First-principles data

Formula; Symmetry; Case; Method; Remark; Charge transition level ε(+1/0) relative to the VBM at -2% biaxial strain in the (001) plane, most favorable defect orientation [eV]; Charge transition level ε(+1/0) relative to the VBM at +2% biaxial strain in the (001) plane, most favorable defect orientation [eV]
C; Fd-3m; Be on C's site next to N on C's site, in its lowest form at each charge; HSE; a charge isn't stable at this strain; -0.090; -0.117